DFT results

pristine In<sub>0.5</sub>Ga<sub>0.5</sub>As (110) facet, surface As atom (bonded to Ga and As, and to Cl of the adsorbate; 0.1 Å above the adsorbate-free surface's top heavy atom) beside reacted ClF3 (split into Cl (on As and In), F (on Ga), F (on In) and F (on Ga and In)), 0.69 nm⁻² coverage by PBEsol ΔSCF on r2SCAN+rVV10 geometries (remark: its lab check passed, but had no case like this; the alloy is an ordered stand-in; its calibration, in a metal, may not carry over; other products may be lower; less sure, as electrons probably drifted into a level that the hole pulls down) → core-level As 3d5/2 binding energy (from the vacuum level of the adsorbate-free surface, calibrated to one measured line) 46.81 eV